## hydroxylated α-quartz SiO₂(0001) (9.7 geminal OH/nm²), C atom (in C3H10N, which has no bond to the surface; bonded to 2 H, N and C) of reacted HNEtMe (turned into C3H10N (with H from the slab, with no bond to the surface)), areal coverage of 0.70 per square nanometer
HSE06 ΔSCF on r²SCAN+rVV10 geometries results
remark: its lab check passed, but had no case like this; other products may be lower
C 1s core-level binding energy (CLBE, from the surface's pre-adsorption vacuum level, aligned to one measured peak): 292.57 eV